Computed values

Crystal & Symmetry & Case & Theory & Remark & Result \\
\hline
interstitial H near the a-HfO$_2$/a-In$_2$O$_3$ interface & - & 6.8 Å inside a-In$_2$O$_3$ from interface 2, coordinated by 1 O (q = +1) or 2 In (q = -1) & TASK & one site in one model; shallow levels aren't counted & thermodynamically stable charge state for all Fermi levels in the gap of amorphous In$_2$O$_3$ 1 e \\
SiO$_2$ & P3$_1$21, #152 & α-quartz phase, sheared on the (01$\bar{1}$1) plane in the [2$\bar{1}$$\bar{1}$0] direction, remaining stresses relaxed to zero & r2SCAN & the indices depend on the axes' setting, which may be turned 180° about c from the usual one; on a k-mesh that may miss the band edges & calculated band-gap energy under 17.5% shear deformation 6.28 eV; calculated band-gap energy under 21% shear deformation 6.16 eV; calculated band-gap energy under 24.5% shear deformation 6.02 eV; calculated band-gap energy under 28% shear deformation 5.87 eV; calculated band-gap energy under 29.8% shear deformation 5.82 eV; calculated band-gap energy under 31.5% shear deformation 5.77 eV \\
Ir_n cluster (n = 2) on Si(100)-(2×1) precovered with one NH$_2$ + H pair per dimer, all NH$_2$ on a single side of the dimer row & - & lowest-energy isomer located, incl. any surface reaction & HSE06+D3(BJ)//r²SCAN+rVV10 & the same calculation in r2SCAN+rVV10 missed its lab check; an atom lies within the surface; it reacts with the surface, and a lower structure may well be missing & −E$_{form}$ per atom of the adsorbed cluster, relative to isolated adatoms (positive = stable) 0.26 eV; cohesive energy per atom of the adsorbed cluster, including its bonding to the surface, vs. free atoms (positive = bound) 5.96 eV \\
amorphous 4:2:3 indium-gallium-zinc oxide & - & O atom (bonded to 1 In and 1 Ga; to 1 In, 1 Ga and 1 Zn without the defect; 2.29 Å from the defect) at an O vacancy (charge +2; the missing O was bonded to 2 In, 1 Ga and 1 Zn; nearest metals In at 2.0 Å, Zn at 2.3 Å, Ga at 2.3 Å, In at 2.7 Å and In at 3.4 Å) & LAK on r²SCAN geometries & such values missed their lab check; a learned potential made the glass; the structure isn't a minimum in HSE06 & ¹⁷O C_Q 5.71 MHz \\
amorphous InGaZnO$_4$ quenched at 270 K/ps & - & O atom (of a hydroxyl; neighbours Ga at 1.93 Å (which has 4 O), In at 2.35 Å (6 O); H at 0.975 Å; 0.97 Å from the defect) at interstitial H (charge +1; as a hydroxyl; nearest metals Ga at 2.4 Å, In at 2.6 Å, In at 2.8 Å, Zn at 2.9 Å and Ga at 3.1 Å) & r²SCAN ΔSCF & a learned potential made the glass; without the cell's charged background, about 0.2 eV higher per unit of positive charge & O 1s core-level binding energy shift relative to the O average in the defect-free film 1.94 eV \\
amorphous HfO$_2$ bearing 6.7 OH groups per square nanometer & - & intact adsorbed SiMe3(OMe), coverage 0.84 × 10¹⁴ cm⁻² & r²SCAN on r²SCAN+rVV10 geometries & one small patch, and a learned potential made the glass & vacuum level (VL) shift due to the adsorbate, referenced to the adsorbate-free surface -0.37 eV \\
AlNi & Pm$\bar{3}$m, #221 & Al interstitial (Al$_{\mathrm{i}}$), aluminum split-interstitial pair centered on an aluminum lattice site, approx. ⟨01-1⟩-oriented & PBEsol + dilute-defect thermodynamics with r²SCAN vibrations & not checked against measurements & log10 c$_{eq}$ (per lattice site) at 400 °C, stoichiometric composition -37.4; log10 of the equilibrium defect site fraction (per lattice site) at 400 °C, 0.2 at.% Al excess -34.4; log10 of the equilibrium defect site fraction (per lattice site) at 400 °C, 0.2 at.% Ni excess -38.8 \\
otherwise H-terminated Ge(110) & - & reaction SiH2Cl2(g) → SiH2Cl* + Cl* (dissociative adsorption) at two bonded surface atoms (bare Ge and bare Ge), lateral cell area of 1.36 nm² & transition-state theory on RPBE//r²SCAN+rVV10 & r2SCAN+rVV10 missed its lab check on barriers & decadic logarithm of the rate per available site in 1/s, from the gas phase over the barrier, at 1 Torr and 300 °C -7.1; decadic logarithm of the rate per available site in 1/s, from the gas phase over the barrier, at 1 Torr and 400 °C -5.9; decadic logarithm of the rate per available site in 1/s, from the gas phase over the barrier, at 1 Torr and 500 °C -5.0 \\
In_Ge substitutional impurity in free-standing monolayer GeSe with a puckered honeycomb lattice & - & - & r²SCAN+rVV10+SOC & such values missed their lab check & E(+1/0) - E$_{VBM}$ 0.25 eV; E$_{CBM}$ - E(+1/0) 1.32 eV; ε(+1/0) vs. vacuum -4.72 eV; E(0/-1) - E$_{VBM}$ 0.73 eV; E$_{CBM}$ - E(0/-1) 0.83 eV; ε(0/-1) vs. vacuum -4.24 eV \\
SiHMe(OEt)2 adsorbed on bare Cu(111) & - & coverage 0.67 per nm², intact & r²SCAN+rVV10 & - & q$_{ads}$ (Bader, net) 0.01 e; work function change upon adsorption -0.87 eV \\
the gas-phase dissociative electron attachment e⁻ + SbEt2 → SbEt + C2H5⁻ & - & - & B2GP-PLYP-D3(BJ)//ωB97X-D3(BJ) & not checked against measurements & thermodynamic threshold energy at 0 K 2.40 eV \\
α-Al$_2$O$_3$ & - & defect pair of a C substitutional on Al and a vacancy on the Al sublattice (C$_{\mathrm{Al}}$–V$_{\mathrm{Al}}$), charge +3, spin 5/2, about C1 symmetry, nucleus: Al with 6 O at 1.83 to 2.00 Å, 1.98 Å from the atom with the most spin & HSE06 & the isotropic part lacks core polarization & a$_{iso}$(²⁷Al) -7.83 MHz; ²⁷Al dipolar hyperfine coupling b (A$_∥$ = a$_{iso}$ + 2b) 0.08 MHz \\